{"compound": "WMoS2Se2", "space_group": "P-6m2", "system": "+3% biaxial strain in the (0001) plane, other dimensions held", "method": "rev-vdW-DF2", "energy relative to the unstrained structure [meV per atom]": 25.87, "average in-plane normal stress (+ tensile, − compressive) [GPa]": 6.672}